DFT results

CuZn2IrO6 (P2_1/c, #14) by r2SCAN+U → electrons per atom (filled shells, Cu 3d) 9.2, band centre from the Fermi level (filled shells, Cu 3d) -3.96 eV, electrons per atom (filled shells, Zn 3d) 9.9, band centre from the Fermi level (filled shells, Zn 3d) -5.12 eV, electrons per atom (filled shells, Ir 5d) 6.1, band centre from the Fermi level (filled shells, Ir 5d) -4.99 eV